| Compound | Case | Method | Magnetization M [μB per atom] |
|---|---|---|---|
| L12 MnPt3 | (111) face, slab thickness = 6.7 Å | DFT (PBEsol) | 1.1 |